Computed values

## VMnP [P4/nmm], (100) surface, 8.7 Å film
revPBE results
remark: doubtful
density of states within about 0.2 eV of the Fermi level: 0.834 states/eV per atom
spin polarisation near the Fermi level: -9.47 %
largest spin moment on one atom: 3.202 μB

## NbB2, (11-20) film, about 9 Å thick
optB86b-vdW results
density of states within about 0.2 eV of the Fermi level: 0.315 states/eV per atom

## (001)-oriented B₁₂Zr surface [Fm3̄m, no. 225], 3.7 Å slab
DFT (PBE) results
density of states within about 0.2 eV of the Fermi level: 0.445 states/eV per atom

## (112̄0)-oriented N₂NbZr surface [P6̄m2, no. 187], 9.1 Å slab
r2SCAN meta-GGA results
density of states within about 0.2 eV of the Fermi level: 0.493 states/eV per atom

## (110)-oriented body-centered cubic Mo surface, 4.5 Å slab
DFT (PBEsol) results
density of states within about 0.2 eV of the Fermi level: 1.056 states/eV per atom

## (110)-oriented Fe₂PdPt surface [Pmmm, no. 47], 6.5 Å slab
DFT (PBEsol) results
density of states within about 0.2 eV of the Fermi level: 0.858 states/eV per atom
spin polarisation near the Fermi level: -66.80 %
largest spin moment on one atom: 3.063 μB

## Ga₂Li₃ [R3̄m, no. 166]
DFT (PBEsol) results
density of states within about 0.2 eV of the Fermi level: 0.188 states/eV per atom

## HfSeTe [P3m1], sheet, 2 layers
rev-vdW-DF2 results
density of states within about 0.2 eV of the Fermi level: 0.156 states/eV per atom

## (112̄0)-oriented PdPtSbSn surface [P3m1, no. 156], 8.2 Å slab
DFT (PBE) results
density of states within about 0.2 eV of the Fermi level: 0.564 states/eV per atom

## (112̄0)-oriented L11 CuNi surface [R3̄m, no. 166], 6.2 Å slab
DFT (PBEsol) results
density of states within about 0.2 eV of the Fermi level: 1.241 states/eV per atom

## (112̄0)-oriented CuSe₂Zn surface [R3m, no. 160], 5.8 Å slab
DFT (PBE) results
density of states within about 0.2 eV of the Fermi level: 0.888 states/eV per atom

## MoSi2-type Zr2Pd [I4/mmm], (100) surface, 8.3 Å film
WC results
density of states within about 0.2 eV of the Fermi level: 1.063 states/eV per atom

## ScZn₃ [P6₃/mmc, no. 194]
AM05 results
density of states within about 0.2 eV of the Fermi level: 0.498 states/eV per atom

## RhPt [R-3m], (11-20) surface, 9.7 Å film
BLYP results
density of states within about 0.2 eV of the Fermi level: 1.928 states/eV per atom

## Cu₃Ga [P6₃/mmc, no. 194]
DFT (PBE) results
density of states within about 0.2 eV of the Fermi level: 0.300 states/eV per atom

## C54 Ge₂Ti [Fddd, no. 70]
DFT (PBE) results
density of states within about 0.2 eV of the Fermi level: 0.371 states/eV per atom